{"formula": "alpha-PbO2-type GeO2", "sg": "Pbcn", "xc": "DD-r2SCANH", "onset of strong absorption (10 per μm) [eV]": 6.891, "reflectance at 589 nm [%]": 9.205, "refractive index at 589 nm": 1.871, "extinction coefficient at 589 nm": 0.000, "refractive index at 193 nm": 2.080, "extinction coefficient at 193 nm": 0.129, "experimental value": "GeO2 (amorphous): refractive index = 1.608 (at 589 nm, 293 K)"}
{"formula": "FrLi2AgS2", "sg": "C2/m, no. 12", "xc": "rSCAN", "onset of strong absorption (10 per μm) [eV]": 3.534, "reflectance at 589 nm [%]": 11.32, "refractive index at 589 nm": 2.014, "extinction coefficient at 589 nm": 0.000, "refractive index at 193 nm": 1.320, "extinction coefficient at 193 nm": 0.738}
{"formula": "Cd4ZnHgS6", "sg": "Cm, no. 8", "xc": "PBEsol", "onset of strong absorption (10 per μm) [eV]": 2.465, "reflectance at 589 nm [%]": 23.06, "refractive index at 589 nm": 2.806, "extinction coefficient at 589 nm": 0.321, "refractive index at 193 nm": 1.972, "extinction coefficient at 193 nm": 1.719}
{"formula": "Rb2Cs2Au8As3P", "sg": "C222, no. 21", "xc": "HSE06", "onset of strong absorption (10 per μm) [eV]": 1.886, "reflectance at 589 nm [%]": 45.11, "extinction coefficient at 589 nm": 1.730, "refractive index at 193 nm": 1.437, "extinction coefficient at 193 nm": 1.053}